Calculated properties

| Formula | Symmetry | System | Theory | Remark | Result |
|---|---|---|---|---|---|
| S-on-O substitution near the interface between an amorphous HfO2 overlayer and a MoS2 monolayer | - | 1.4 Å from interface 2 in a-HfO2, coordinated by 4 Hf | HSE06+D3(BJ) | one site in one model; shallow levels aren't counted; includes a wider rearrangement of the stack | thermodynamically stable charge state for a Fermi energy at the VBM of single-layer MoS2 2 e; ground-state defect charge q with εF at the monolayer MoS2 conduction-band minimum 0.00 e |
| Mg- and Mo-codoped o-HfO2 (Pca2₁), Mg at 3.12% and Mo at 3.12% of the cation sublattice | - | zero external stress, random alloy modelled by one Hf30MgMoO64 SQS | r²SCAN+rVV10 | - | Mg effective coordination number 6.3; mean interatomic distance from Mg to its bonded neighbors 2.157 Å; Hf effective coordination number 6.7; mean interatomic distance from Hf to its bonded neighbors 2.127 Å; Mo effective coordination number 6.2; mean interatomic distance from Mo to its bonded neighbors 1.965 Å |
| the gas-phase ligand exchange SnHCl3 + SiH4 → SnH2Cl2 + SiH3Cl | - | - | PBE0-D3(BJ)//ωB97X-D3(BJ) | not checked against measurements | ΔH‡(298 K) relative to separated reactants on the singlet surface 126.4 kJ/mol |
| ZnInGaO4 | R3m | Ba on In's site, ordered model, charge -1, no free-carrier scattering, averaged over directions | r²SCAN + T-matrix and Boltzmann transport | this method missed its lab check on dopants that give free carriers; the defect's scattering is probably a little low; the real, disordered material conducts heat much less well | lattice thermal conductivity κL (300 K, 1e17 defects/cm³) 24.0 W/(m K); lattice thermal conductivity at 300 K for a defect concentration of 1 × 10¹⁸ cm⁻³ 23.9 W/(m K); phonon contribution to the thermal conductivity at 300 K with 1 × 10¹⁹ defects per cm³ 23.2 W/(m K); lattice contribution to the thermal conductivity at 300 K with 1 × 10²⁰ defects per cm³ 19.6 W/(m K); κ_lat(300 K) at a defect concentration of 1×10²¹ cm⁻³ 11.3 W/(m K) |
| wurtzite aluminium nitride | P6_3mc | Ga-Ca pair (Ga_{Al}–Ca_{Al}), charge +1, spin 1, about C1 symmetry, nucleus: Al with 4 N at 1.86 to 1.91 Å, 5.27 Å from the atom with the most spin | PBEsol on HSE06 geometries | the isotropic part lacks core polarization | a_iso(²⁷Al) -8.34 MHz; axial part b of the aluminum-27 hyperfine interaction (A∥ = A_iso + 2b) 0.27 MHz |
| reaction 27/2 ScSi(s) + Sc(acac)3(g) → 2 Sc2O3(s) + 21/2 ScH2(s) + 27/2 SiC(s) + 3/2 C(s) | - | acac: acetylacetonate | r²SCAN+rVV10//rev-vdW-DF2 | this method missed its lab check, putting depositions too far uphill | ΔEel for the reaction -27.72 eV; free energy of reaction, ΔGr, at 200 °C and a partial pressure of 1 bar for each gas -26.56 eV; free energy of reaction, ΔGr, at 300 °C and a partial pressure of 1 bar for each gas -25.86 eV; free energy of reaction, ΔGr, at 400 °C and a partial pressure of 1 bar for each gas -25.16 eV |
| α-Al2O3 | R-3c | La on Al's site next to Mg on Al's site, charge 0, spin 1/2, about C1 symmetry, nucleus: O with 2 Al at 1.87 to 1.92 Å, 1 Mg at 2.00 Å, 1 O at 2.12 Å and 1 La at 2.18 Å, 2.12 Å from the atom with the most spin | HSE06 | - | site-projected net spin of p character (PAW sphere) 0.357 electrons |
| Pd_2/SiO2(101) (α-cristobalite, 2.4 OSiMe3 nm⁻², 2.4 OH nm⁻²) | - | lowest-energy flat-lying configuration | r²SCAN+rVV10 | may include a change of the surface itself; an atom lies within the surface | min. d(Pd–Pd), intracluster 2.60 Å; minimum distance to surface H atoms 1.85 Å; sum of the Bader charges of the cluster atoms -0.05 e; net spin magnetisation of the cluster by Hirshfeld partitioning 0.0 μ_B; adhesion energy relative to the free cluster frozen in its supported geometry (positive = bound) 2.57 eV |
| baddeleyite-type hafnium(IV) oxide | - | O-Nb pair (O_{i}–Nb_{Hf}), charge -2, spin 1/2, about C1 symmetry, nucleus: Nb with 8 O at 2.03 to 2.37 Å, part of the defect and with the most spin | r²SCAN on HSE06 geometries | not checked against measurements | CQ(⁹³Nb) 76.7 MHz |
| Pt(cyclo[C(CH2)CHCHCHCH]) adsorbed on Pt(111) | - | - | RPBE//rev-vdW-DF2 | the same calculation in rev-vdW-DF2 missed its lab check; an adsorbate's ring lies on the surface, and has nearly left its metal | formation energy relative to Pt(s), CH4(g) and H2(g) 7.92 eV |
| β-trisilicon tetranitride | P6_3/m | C at the Si position (C_{Si}), q = -2, with off-site relaxation of the carbon atom | r²SCAN + T-matrix | not checked against measurements; the defect's scattering is probably a little low; a charged defect's resonance can depend on the cell's size; this method makes the pure crystal's conductivity far too high | lowest resonance frequency in phonon scattering from the phase shifts, including broad resonances 6.5 THz |
| wurtzite indium mononitride | P6_3mc | Pt at the In position (Pt_{In}) | r²SCAN with HSE06 band edges | an unsure finite-size correction; a lower state may be missing; this method missed its lab check on levels | zero-phonon transition energy for hole capture by the q = +2 defect 0.39 eV; lattice relaxation energy for hole capture by the +2 charge state 0.25 eV; classical barrier for nonradiative hole capture in charge state +2 0.02 eV |